DFT results

Calculations on the band of the O-H stretch of weakly hydrogen-bonded OH bonded to Hf and Si (one mode per cell) at the reacting site after the step O-HfI3* + NH3 → O-HfI2(NH2)* + HI (earlier: HfI4 binds at O-H and loses I as HI) on (101)-oriented alpha-cristobalite SiO₂ with 4.9 Q3 Si-OH surface sites per nm² (simulation cell of 1.6 nm²) with r2SCAN+rVV10 (remark: not checked against measurements; the product may have lower forms) yield an infrared intensity per cell for polarization perpendicular to the surface of 19 km/mol.